Calculated properties

1. rhombohedral TiAlC₂ (No. 166): DFT-PBE heat of formation -0.13 eV/atom
2. pyrite-type palladium diantimonide: DFT-PBEsol DOS within ~0.4 eV of EF 0.377 states/eV per atom
3. HfZr₂TaS₈, neutral zirconium vacancy (V_Zr) (site 1 of 2) in a sheet, supercell size: 24 atoms, reference: pure elements: DFT-r2SCAN formation energy E_f 7.19 eV
4. hexagonal Cu₃Sn (No. 194), neutral hydrogen in an interstitial position (Hᵢ), 24-site supercell: DFT-r2SCAN DOS within ~0.4 eV of EF 0.250 states/eV per atom